Calculated properties

## (11-20) Au3AgZn4 surface (R-3m), 11.0 Å slab
WC results
work function: 4.66 eV

## BaInP, (100) film, about 8 Å thick (on the ordered crystal's own axes), with Sr for the outermost Ba
HSEsol results
remark: doubtful
work function: 3.73 eV

## (110) BaPdZnSb2 surface (P4/nmm), 9.5 Å slab
r2SCAN results
work function: 3.58 eV

## (101) Sc8InS4 surface (I4/m), 6.9 Å slab
r2SCAN results
work function: 3.13 eV

## MgPd5Zn2 (I4/mmm), (100) surface, 8.2 Å film
PBEsol results
work function: 4.58 eV

## (11-20) La2Cu2GeSn surface (P-6m2), 6.6 Å slab
r2SCAN results
work function: 3.70 eV

## Co4Ni (Immm), (010) surface, 7.0 Å film
PBEsol results
work function: 4.82 eV

## (11-20) Ru2CoCu surface (P-6m2), 5.2 Å slab
PBEsol results
work function: 4.42 eV

## (110) RhNi4 surface (I4/m), 7.9 Å slab
LDA results
work function: 4.28 eV

## (001) Sc2Ta3C4 surface (C2/m), 13.7 Å slab
r2SCAN results
work function: 2.62 eV

## ScZr5Ru4 (P4/mmm), (101) surface, 12.7 Å film
SG4 results
work function: 3.70 eV

## (100) NdCoSb2 surface (P4/nmm), 4.3 Å slab
PBEsol results
work function: 4.12 eV